DFT results

compound & space group & case & theory & result & measured \\
\hline
zinc-blende GaAs & F-43m & (110) surface, 22.4 Å film & HSE06@PBE & calculated band gap E$_g$ 1.12 eV & bulk GaAs (F-43m): band gap 1.42 eV (300 K, bulk) \\
brucite-type CdH$_2$O$_2$ & - & neutral cadmium interstitial, 45-atom supercell, +1% in-plane biaxial strain, (0001)-oriented in the ordered crystal's frame & PBE+D3(BJ) & displacement d$_{max}$ of the most displaced host atom 2.115 Å & - \\